Within LAK on r²SCAN geometries, an O atom (bonded to 2 In and 1 Ga; 3.07 Å from the defect) at interstitial H (charge -1; as H on metal; nearest metals In at 1.7 Å, Zn at 2.5 Å, Ga at 2.7 Å, Ga at 2.7 Å and Ga at 3.6 Å) in a-InGaZnO4 (cooling rate 3 K/ps) (remark: such values missed their lab check; a learned potential made the glass; usually not the lowest form at this charge; includes a lasting rearrangement of the glass) is found to have an oxygen-17 quadrupolar coupling C_Q of 4.45 MHz.